DFT results

Formula; Space group; Method; CBM deformation potential E_def [eV]
Ge2In2O7; Fd-3m; strained cells' levels (r2SCAN, without spin-orbit coupling); 9.2